According to HSE06 on r2SCAN geometries, a Zn atom (bonded to 4 O; 3.38 Å from the defect) at an O vacancy (charge +2; the missing O was bonded to 2 Ga and 1 Zn; nearest metals Ga at 2.1 Å, Zn at 2.2 Å, Ga at 2.6 Å, Zn at 3.0 Å and In at 3.2 Å) in amorphous InGaZnO4 (remark: such values missed their lab check; a learned potential made the glass) has a ⁶⁷Zn quadrupole coupling C_Q (eQV_zz/h) of 30.3 MHz.